Computed values

Crystal	Case	Functional	Calculated band gap [eV]
SiO2	(10-10) thin film, thickness of about 7 Å, with substitution of the outermost O by S	PBEsol	1.37